Computed values

Formula; System; Functional; Remark; Result
Zn-Hf co-doped wurtzite GaN with 4.17% Zn and 4.17% Hf on the cation sites; zero pressure, one Ga44Zn2Hf2N48 SQS; DFT-PBEsol; not checked against measurements; "ε⊥(0) relative to c at fixed strain 10.39; static k value along c at fixed strain 11.69"
sinoite (disilicon dinitride oxide); Al substituting for Si adjacent to a N vacancy (Al(Si)–V(N)), charge +1, spin 1/2, about C1 symmetry, nucleus: Si with 1 O at 1.59 Å and 2 N at 1.69 to 1.70 Å, with the most spin; DD-PBE0 on HSE06 geometries; "this charge is never the stable one; not fully relaxed"; spin density integrated over the atom's Voronoi cell 0.355 electrons
N on O's site in amorphous In-Ga-Zn oxide (In:Ga:Zn = 4:2:3); -; HSE06 (relaxed in HSE06); "a learned potential made the glass; not checked against measurements, and a related check on crystals missed"; standard deviation over sites of the effective correlation energy U 0.49 eV
chlorine incorporated in place of oxygen in an amorphous In-Ga-O network (In-to-Ga ratio of 1 to 2); at an O site with original Ga–O bond lengths of 1.88, 1.94, 2.03 and 2.07 Å; HSE06 (relaxed in HSE06); "a learned potential made the glass; not checked against measurements; one site in one model; includes a lasting rearrangement of the glass"; "reaction energy for filling the oxygen vacancy with ½Cl2 (charge state 0 → +1, Fermi level at the CBM, negative if favorable) -0.28 eV; reaction energy for filling the oxygen vacancy with ½Cl2 (charge state +2 → +1, Fermi level at the CBM, negative if favorable) -0.63 eV"
hydroxylated monoclinic HfO2(-111), with 2.3 terminal OH and 2.3 bridging OH per nm²; "C atom (bonded to 3 H and Si; one of 3 alike) of intact adsorbed SiMe3(NMe2), coverage 0.76 per nm²"; r²SCAN ΔSCF on r²SCAN+rVV10 geometries; not checked against measurements; "C 1s core-level shift (CLS) from the C site with 3 H and one Si as nearest neighbors in an isolated DMATMS molecule -0.15 eV; C 1s core-level shift in the initial-state approximation, referenced to C bonded to 3 H and Si in gaseous Me3SiNMe2 0.71 eV; final-state contribution to the C 1s core-level shift relative to C bonded to 3 H and Si in gas-phase SiMe3(NMe2) -0.86 eV"
amorphous In-Zn-O with In:Zn = 5:1; In atom (bonded to 6 O at 2.11 to 2.59 Å), sample 1, generated by quenching, no defect introduced; r²SCAN with semicore states; "such values missed their lab check, which had only other elements; a learned potential made the glass"; quadrupole coupling constant C_Q of ¹¹⁵In -223 MHz
wurtzite GaN with Be on 8.33% of the cation sites and O on 8.33% of the anion sites; stress-free, one quasi-random Ga44Be4N44O4 cell; DFT-HSE06; not checked against measurements; kt² 2.7 %
gaseous BiCl2(NiPr2); -; PBE0-D3(BJ); -; "permanent dipole moment 4.41 D; highest occupied molecular orbital (HOMO) energy -6.51 eV; calculated ΔE_HOMO-LUMO 4.81 eV; ZPVE 515.6 kJ/mol; S°_298 517 J/(mol K); calculated harmonic wavenumber of the strongest IR absorption band 3105 cm^-1"
a free-standing (100) film of 9 cation layers cut from rock salt (Fm-3m) AlN; bare; r²SCAN+rVV10; "not checked against measurements; the k-mesh can miss a band edge"; mean electron affinity χ of the two faces, referenced to the bulk conduction band minimum -0.71 eV
Mo-site-doped 2H-MoS2 (P63/mmc) with an atomic ratio V/(Mo + V) of 4.17% (7.7×10²⁰ cm⁻³); layered crystal in bulk form, neutral dopant superlattice, r2SCAN+rVV10 cell parameters of the undoped host, SOC excluded; LAK on r²SCAN+rVV10 geometries; not checked against measurements; "rigid-band EV − EF of the undoped host at the same hole density 0.386 eV; g(EF) of the undoped host in the rigid-band model at equal hole concentration 3.3e+21 per eV per cm³"
one Ne atom on free-standing graphene with a six-atom hole (one ring) whose 6 rim atoms are replaced by O; -; HSE06-D3(BJ) on r²SCAN+rVV10 geometries; r2SCAN+rVV10 missed its lab check on the few such cases measured; physical adsorption energy (negative = energetically favorable) -0.040 eV
gas-phase ion-pair formation e⁻ + Zr(OMe) → Zr⁺ + OCH3⁻ + e⁻; -; r²SCAN-D4//ωB97X-D3(BJ); "not checked against measurements; an atom's spin-orbit lowering may be too small"; thermodynamic energy threshold E_thr at 0 K 9.66 eV
gaseous WF6(NMe3); name: hexafluoro(trimethylamine)tungsten; binary-encounter-Bethe (BEB) theory on Hartree-Fock orbitals with an ωB97M-V threshold; "not checked against measurements; Hartree-Fock's electronic state may differ from DFT's"; "total ionisation cross section σ_ion for 100 eV electrons 17.9 Å²; total ionisation cross section σ_ion for 200 eV electrons 16.0 Å²; total ionisation cross section σ_ion for 500 eV electrons 10.3 Å²; total ionisation cross section σ_ion for 1000 eV electrons 6.51 Å²"
porous OSG (SiCOH) with CH3/Si = 2/3 (Si27C18O45H54 cell); reaction Si-CH3 + HCl → Si-Cl + CH4 of one molecule with one Si-CH3 bond, scission of a representative 1.84 Å bond, with 3 O and 1 C around the attacked silicon and 3 H and 1 Si around the leaving carbon, whose other bonds lie 111°, 111° and 112° from it; rev-vdW-DF2 on r²SCAN+rVV10 geometries; "the same calculation in r2SCAN+rVV10 missed its lab check on reaction energies; the glass is a bond-switching model"; reaction energy ΔE (from the isolated molecule and bare glass, byproduct released as gas, negative if favorable) -1.03 eV
gas-phase reaction Sc(Me-amd)3 → Sc(Me-amd)2 + Me-amd; Me-amd: N,N'-dimethylacetamidinate; a collision-limit estimate on r²SCAN-D4//PBE0-D3(BJ) with Lindemann falloff; not checked against measurements; lg(k_upper / s⁻¹) at 300 °C, 100 Pa of N2 -19.7
amorphous SiO2 with 4.1 F per nm²; reaction RuO4 → RuO4* (with its Ru=O added across a bond of the surface's Si, which opens), 1.45 nm² cell, gas at 10 Pa; transition-state theory on HSE06-D3(BJ)//r²SCAN+rVV10; "r2SCAN+rVV10 missed its lab check on sticking probabilities; a higher saddle may lie on the way; an unconfirmed saddle; one patch of a glass that a learned potential made; the product can fall back, so it assumes a further step that takes 1 s; the product is barely a minimum; the slab has a lower form; with estimated vibrations"; "lg(r_net / s⁻¹) per site, competing pathways excluded, T = 150 °C -20.8; lg(r_net / s⁻¹) per site, competing pathways excluded, T = 250 °C -19.2; lg(r_net / s⁻¹) per site, competing pathways excluded, T = 350 °C -18.1; lg(r_net / s⁻¹) per site, competing pathways excluded, T = 450 °C -17.3"
amorphous SiO2 film on amorphous InGaZnO4; "Ga atom (bonded to 3 O at 1.79 to 1.85 Å and 1 F at 1.90 Å; bonded to the added F; 2.7 Å into the amorphous InGaZnO4 from the interface) at an O vacancy with added F (charge +1; 1.3 Å into the amorphous InGaZnO4 from the interface) in a stack"; HSE06 ΔSCF; "atoms' shifts narrowly missed their lab check; one small model of the interface; includes a wider rearrangement of the stack"; Ga 2p chemical shift from the average binding energy in the bulk-like region of the amorphous InGaZnO4 in the absence of the defect 0.54 eV
reaction MoH2(EtCp)* → MoH(EtCp)* + H* on Mo(110); -; harmonic transition-state theory on optB88-vdW//rev-vdW-DF2; the same calculation in rev-vdW-DF2 missed its lab check on barriers; "log10 kf(200 °C) in s⁻¹ 10.6; log10 kf(300 °C) in s⁻¹ 11.1; log10 kf(400 °C) in s⁻¹ 11.4; log10 of the reverse rate constant in s⁻¹ at 300 °C, per site at unit coverages 11.0"
gaseous Ru(MeCp)2; name: bis(methylcyclopentadienyl)ruthenium; ωB97M-V//ωB97X-D3(BJ); -; energy of the optimised cation relative to the vertically ionised molecule -0.22 eV
4H-silicon carbide; Co in an interstitial position (Co(i)), spin state with total moment 1 μB for defect charge 0 and 0 μB for defect charge -1; DFT-HSE06; "one charge is never the lowest (negative U); such energies were too low in their lab check"; "vertical PL energy, conduction band electron captured by the defect at q = 0 0.76 eV; E_abs for electron photoemission to the conduction band from q = -1 (vertical) 1.45 eV; vertical emission energy for recombination of a valence band hole with the defect in charge state -1 1.69 eV; vertical photoionization energy for hole emission from charge state 0 2.38 eV"
gaseous C5Me5H; name: pentamethylcyclopentadiene; ωB97X-D3(BJ); -; "minimum C-H bond length 1.099 angstrom; r_max(C–H) 1.109 angstrom; shortest C–C bond length 1.352 angstrom; longest C–C bond distance 1.534 angstrom"
Zn-Ti co-doped wurtzite AlN with 16.7% Zn and 16.7% Ti on the cation sites; film orientation (0001), 0% biaxial strain, Al32Zn8Ti8N48 simulation cell, one quasi-random structure; DFT-PBEsol; the same calculation in r2SCAN+rVV10 missed its lab check; kt² 8.3 %
amorphous In-Zn-O with In:Zn = 1:1; "Zn atom (bonded to 4 O; 4.00 Å from the defect) at an O vacancy holding one H (charge -1; as H on metal; the missing O was bonded to 4 In; nearest metals In at 1.9 Å, In at 2.1 Å, In at 2.3 Å, In at 2.6 Å and Zn at 3.1 Å)"; LAK on r²SCAN geometries; "such values missed their lab check; a learned potential made the glass; it may ionize in a larger cell; metals trap two of the electrons, and in HSE06 such forms are almost never as stable as charge +1"; ⁶⁷Zn C_Q 25.5 MHz
clean copper (111) surface; "reaction [C6H6N]* + Hf(OiPr)4 → OiPr* + [C6H6N]Hf(OiPr)3 (Hf(OiPr)4 = tetraisopropoxohafnium) at a full inhibitor layer of aniline (bound by aniline → C6H6N* + ½ H2; 5.4 per nm²), less one molecule per cell,, 1.48 nm² surface unit cell, gas-phase pressure of 10 Pa"; transition-state theory on optB88-vdW//r²SCAN+rVV10; "not checked against measurements; a surface atom is drawn up, over an unknown barrier; an inhibitor lifts off the surface, over an unknown barrier; from a constrained structure, not a true saddle; the final products' energy is unknown; with estimated vibrations"; "lg(r_net / s⁻¹) per site, competing pathways excluded, T = 150 °C -21.9; lg(r_net / s⁻¹) per site, competing pathways excluded, T = 250 °C -18.5; lg(r_net / s⁻¹) per site, competing pathways excluded, T = 350 °C -16.2"
heavily doped Ge (Fd-3m) with Te substituting for 0.781% of the host atoms (3.4×10²⁰ cm⁻³); neutral dopants on a regular lattice, r2SCAN cell of the dopant-free crystal, SOC off, L valley used for the CBM; HSE06 on r²SCAN geometries; "not checked against measurements; dopant states pin the Fermi level, so the carrier count is an estimate"; "change in VBM energy due to doping, with the host atom cores as reference -0.058 eV; spectral weight PKm(k) of the valence band edge state 98 %; VBM weight on Te 1.0 %; doping-induced conduction band edge shift (aligned at the host cores) -0.108 eV; Bloch spectral weight of the CB edge 91 %; Te contribution to the conduction band minimum 2.1 %"
dissociation of adsorbed CCN into adsorbed C2 and N on Rh(211); -; r²SCAN+rVV10//rev-vdW-DF2; "the same calculation in rev-vdW-DF2 missed its lab check; the slab's lower magnetic state isn't used"; ETS − EIS, with the adsorbed reactant as initial state 1.57 eV
the reaction SiHF* → SiF* + H* on Si-terminated PtSi(011) (axes b < a < c); -; r²SCAN+rVV10//rev-vdW-DF2; "the same calculation in rev-vdW-DF2 missed its lab check; the barrier may be too low, as DFT didn't follow the whole path"; ETS − EIS, with the adsorbed reactant as initial state 0.47 eV
gaseous ZrCl2; -; ωB97M-V//PBE0-D3(BJ); a ground state's spin is unsure; broken-symmetry (BS) singlet energy referenced to the triplet 8.9 kJ/mol
gaseous TeO2F2; name: difluorodioxotellurium; binary-encounter-Bethe (BEB) theory on Hartree-Fock orbitals with an ωB97M-V threshold; not checked against measurements; "electron-impact ionization rate constant (Maxwellian EEDF, Te = 2 eV) 2.6e-17 m³/s; electron-impact ionization rate constant (Maxwellian EEDF, Te = 3 eV) 3.8e-16 m³/s; electron-impact ionization rate constant (Maxwellian EEDF, Te = 5 eV) 4e-15 m³/s; electron-impact ionization rate constant (Maxwellian EEDF, Te = 10 eV) 3.1e-14 m³/s"
heavily doped Ge (Fd-3m) with Ga substituting for 1.56% of the host atoms (6.8×10²⁰ cm⁻³); neutral dopants on a regular lattice, r2SCAN cell of the dopant-free crystal, SOC off, L valley used for the CBM; TASK on r²SCAN geometries; "the same calculation in HSE06 missed its lab check; the band edge that is followed isn't the host's outermost in this method"; calculated change in Eg with doping (host-like valence edge to host-like conduction edge) -0.027 eV
clean tungsten (110) surface; "reaction HfCpCl3 → Hf(C5H5)Cl2* + Cl* (HfCpCl3 = trichloro(cyclopentadienyl)hafnium) at a full inhibitor layer of bis(dimethylamino)dimethylsilane (bound by SiMe2(NMe2)2 → SiC4H12N* + C2H6N*; 1.3 per nm²), cell footprint 1.48 nm²"; r²SCAN+rVV10; -; "reacting Hf-Cl distance at the transition state 3.22 angstrom; reacting Cl-W distance at the transition state 2.72 angstrom"
Si(111):H (1 H per top Si); etch step (*Si)GeHCl2 + HF(g) + H2O(g) → *SiH + GeHCl2F(g) + H2O(g) (HF breaking the last Ge-Si back bond, with H2O as the proton's relay), computational cell spanning 1.15 nm² in the surface plane; transition-state theory on HSE06-D3(BJ)//r²SCAN+rVV10; r2SCAN+rVV10 missed its lab check on barriers; "log₁₀ of the surface reaction rate constant k (s⁻¹) from the adsorbed state at 25 °C -25.6; log₁₀ of the surface reaction rate constant k (s⁻¹) from the adsorbed state at 250 °C -10.0; log₁₀ of the surface reaction rate constant k (s⁻¹) from the adsorbed state at 600 °C -1.7"